Computed values

r2SCAN-D4//ωB97X-D3(BJ) gives the gas-phase dissociation SiMeI → SiMe + I (remark: not checked against measurements) a bond dissociation energy (BDE) at 0 K of 3.08 eV.